First-principles data

Crystal, Case, Theory, Remark, Result
"Si0.5Ge0.5(100)-(2×1), with one H on each dimer atom, then modified (added O: 6.5 per nm²)", "recoil ejection of SiO from the surface, kick along the outward normal to the group SiO as a whole with ligands that it shared with its neighbours, which has 2 Si-Si, 1 Si-Ge and 1 O-Si bonds to the surface and whose Si lies 3.56 Å below the highest atom, 1.22 nm² cell at 0 K, one trajectory after a recoil of 11.18 eV", r2SCAN molecular dynamics, -, largest displacement in the slab (as the SiO comes clear) 2.22 Å
"rearranged form of amorphous SiO2 with free OH, then modified (added HCl: 2.8 per nm²)", "recoil ejection of H2O from the surface, kick along the outward normal to the group H2O as a whole, which has no covalent bonds to the surface and whose O lies 0.83 Å below the highest atom, 1.45 nm² cell at 0 K, one trajectory after a recoil of 1.018 eV", r2SCAN molecular dynamics, "may be off, as the trajectory didn't conserve energy well; a learned potential made the glass", largest displacement in the slab (as the H2O comes clear) 1.18 Å
"initially bare Mo(110), then modified (added Cl: 1.2 per nm²)", "recoil ejection of MoCl from the surface, kick along the outward normal to the group MoCl as a whole with ligands that it shared with its neighbours, which has 10 Mo-Mo and 2 Cl-Mo bonds to the surface and whose Mo lies 1.92 Å below the highest atom, 0.84 nm² cell at 0 K, one trajectory after a recoil of 9.083 eV", r2SCAN molecular dynamics, -, largest displacement in the slab (as the MoCl comes clear) 0.21 Å
"4H-polytype SiC(0001) with a full layer of H, one on each top Si atom", "recoil ejection of SiH from the surface, kick 25° from the outward normal at a random open azimuth to the group SiH as a whole, which has 3 Si-C bonds to the surface and whose Si lies 1.49 Å below the highest atom, 0.98 nm² cell at 0 K, one trajectory after a recoil of 14.91 eV", r2SCAN molecular dynamics, -, largest displacement in the slab (as the SiH comes clear) 0.39 Å